Simulation summary

HSE06 on r2SCAN geometries run on amorphous oxide with a metal composition of In:Ga:Zn = 1:1:2, In atom (bonded to 5 O; 3.69 Å from the defect) at interstitial H (charge -1; as H on metal; nearest metals Ga at 1.7 Å, Zn at 2.2 Å, In at 2.2 Å, Zn at 2.8 Å and In at 3.1 Å) (remark: such values missed their lab check, which had only other elements; a learned potential made the glass; usually not the lowest form at this charge) finished: ¹¹⁵In quadrupolar coupling constant C_Q = 282 MHz
r2SCAN run on amorphous oxide with a metal composition of In:Ga:Zn = 5:1:6, In atom (bonded to 6 O at 2.08 to 2.38 Å), defect-free quenched configuration #5 (remark: such values missed their lab check, which had only other elements; a learned potential made the glass) finished: ¹¹⁵In quadrupolar coupling constant C_Q = 173 MHz, asymmetry parameter η of the electric field gradient tensor = 0.86
LAK on r2SCAN geometries run on amorphous oxide with a metal composition of In:Ga:Zn = 10:1:1, In atom (bonded to 5 O; 3.89 Å from the defect) at an O vacancy (charge +2; the missing O was bonded to 4 In; nearest metals In at 2.2 Å, In at 2.4 Å, In at 2.7 Å, In at 2.8 Å and In at 3.5 Å) (remark: such values missed their lab check, which had only other elements; a learned potential made the glass) finished: ¹¹⁵In quadrupolar coupling constant C_Q = 222 MHz
HSE06 on r2SCAN geometries run on amorphous indium zinc oxide with an atomic In:Zn ratio of 2:1, In atom (bonded to 4 O; to 5 O without the defect; 2.37 Å from the defect) at an O vacancy (charge +2; the missing O was bonded to 4 In; nearest metals In at 2.4 Å, In at 2.5 Å, In at 2.5 Å, In at 2.7 Å and Zn at 3.5 Å) (remark: such values missed their lab check, which had only other elements; a learned potential made the glass) finished: ¹¹⁵In quadrupolar coupling constant C_Q = 181 MHz
HSE06 on r2SCAN geometries run on amorphous oxide with a metal composition of In:Ga:Zn = 3:2:1, In atom (bonded to 6 O at 2.13 to 2.29 Å), defect-free quenched configuration #5 (remark: such values missed their lab check, which had only other elements; a learned potential made the glass) finished: ¹¹⁵In quadrupolar coupling constant C_Q = -181 MHz
HSE06 on r2SCAN geometries run on amorphous In2O3 (a-In2O3), In atom (bonded to 5 O; to 6 O without the defect; 3.97 Å from the defect) at interstitial H (charge -1; as a hydroxyl; nearest metals In at 2.3 Å, In at 2.7 Å, In at 2.7 Å, In at 2.8 Å and In at 3.1 Å) (remark: such values missed their lab check, which had only other elements; a learned potential made the glass; it may ionize in a larger cell; metals trap two of the electrons, and in HSE06 such forms are almost never as stable as charge +1; includes a lasting rearrangement of the glass) finished: ¹¹⁵In quadrupolar coupling constant C_Q = -210 MHz
r2SCAN run on amorphous indium zinc oxide with an atomic In:Zn ratio of 5:1, In atom (bonded to 6 O at 2.09 to 2.62 Å), defect-free quenched configuration #7 (remark: such values missed their lab check, which had only other elements; a learned potential made the glass) finished: ¹¹⁵In quadrupolar coupling constant C_Q = -295 MHz, asymmetry parameter η of the electric field gradient tensor = 0.71
HSE06 on r2SCAN geometries run on amorphous In-Ga-Zn oxide (In:Ga:Zn = 2:1:2), In atom (bonded to 6 O at 2.04 to 2.33 Å), defect-free, quenched sample 5 (remark: such values missed their lab check, which had only other elements; a learned potential made the glass) finished: ¹¹⁵In quadrupolar coupling constant C_Q = 180 MHz